First-principles data

rigid-ion Morse (force field) gives Mg2Zn3O5 [Imm2] (-1.5% biaxial strain in the (010) plane) an energy relative to the unstrained cell of 3.330 meV/atom and a mean in-plane stress, positive in tension of -2.951 GPa. DFT-LDA gives In6GaPAs6 [#44] (+3.6% shear strain between [010] and [001]) an energy relative to the unstrained cell of 4.222 meV/atom and a shear stress of 1.426 GPa. MACE-MPA-0 (machine-learned potential) predicts that the indium gallium aluminum oxide InGa2AlO6 [#8] (-1.6% biaxial strain in the (001) plane) has an energy relative to the unstrained cell of 5.321 meV/atom and a mean in-plane stress, positive in tension of -4.639 GPa. GGA-PBE predicts that Ge3Sc2Se3Te3 [#12] (-0.8% uniaxial strain along [001]) has an energy relative to the unstrained cell of 0.346 meV/atom and a uniaxial stress, positive in tension of -0.528 GPa. GGA-PBE predicts that the scandium indium nitride Sc3InN4 [#166] (+0.8% biaxial strain in the (0001) plane) has an energy relative to the unstrained cell of 1.933 meV/atom and a mean in-plane stress, positive in tension of 3.430 GPa. MACE-MPA-0 (machine-learned potential) gives Nb4CN3 [#65] (+4.5% shear strain between [001] and [100]) an energy relative to the unstrained cell of 6.429 meV/atom and a shear stress of 5.275 GPa. rigid-ion Morse (force field) predicts that Sr3ZrTi2O9 [P-3m1] (+0.75% shear strain between [11-20] and [0001]) has an energy relative to the unstrained cell of 0.198 meV/atom and a shear stress of 0.661 GPa. DFT-LDA gives WMoSTe3 [#44] (-1% biaxial strain in the (010) plane) an energy relative to the unstrained cell of 2.742 meV/atom and a mean in-plane stress, positive in tension of -1.966 GPa. PBE+D4 predicts that S (sulfur) [#152] (+1.6% biaxial strain in the (11-20) plane) has an energy relative to the unstrained cell of 2.717 meV/atom and a mean in-plane stress, positive in tension of 1.179 GPa. PET-OMat-S (machine-learned potential) gives Hf2ZrSiO8 [#119] (+0.75% biaxial strain in the (001) plane) an energy relative to the unstrained cell of 1.378 meV/atom and a mean in-plane stress, positive in tension of 2.428 GPa. GGA-PBEsol gives anatase TiO2 [I41/amd] (-3% biaxial strain in the (110) plane) an energy relative to the unstrained cell of 14.60 meV/atom and a mean in-plane stress, positive in tension of -6.736 GPa. GGA-PBEsol predicts that SrHfO3 [P4/mbm] (+1.5% uniaxial strain along [110], other dimensions held) has an energy relative to the unstrained cell of 2.612 meV/atom and a uniaxial stress, positive in tension of 4.429 GPa.